DFT results

compound & symmetry & theory & result \\
\hline
LiAgC2N2 & R-3m, no. 166 & HSE06 & onset of the high-absorption region (α ≥ 10/μm) 3.161 eV; reflectance (589 nm) 12.30 %; RI at 589 nm 2.080; extinction coefficient at 589 nm 0.000; RI at 193 nm 1.995; extinction coefficient at 193 nm 0.542 \\
BeAu2SiTeSe3 & P1 & r²SCAN & calculated minimum vertical band gap 1.319 eV \\